Simulation summary

PET-MAD-S 1.6 (machine-learned potential) run on InAuLu6 (Pm-3, no. 200) (remark: without LO-TO splitting) finished: highest phonon wavenumber at q = 0 (without LO–TO splitting) = 170 cm-1